Simulation summary

When the reaction Mo((CH3)3CN)2Cl2* → Mo(CH3C(CH2)(CH3)N)((CH3)3CN)Cl2* + H* on Mo(110) precovered with 6.8 N per nm² (A = 1.75 nm²) is calculated with optB88-vdW//rev-vdW-DF2 (remark: the same calculation in rev-vdW-DF2 missed its lab check on clean surfaces' barriers; the surface itself rearranges; the layer rearranges into a higher form than its reference, and a lower one may exist), the ETS − E(separately adsorbed products) is 1.29 eV and the transition-state energy referenced to the vapour-phase reactant is -2.28 eV.

We ran RPBE//rev-vdW-DF2 on the dissociation of adsorbed RuO2 into adsorbed RuO and O on C-precovered Ru(0001) (3.9 C atoms per nm²) (A = 1.02 nm²) (remark: the layer rearranges into a higher form than its reference, and a lower one may exist; the search may have missed a lower arrangement of the layer) and found that its ETS − E(separately adsorbed products) is 0.45 eV.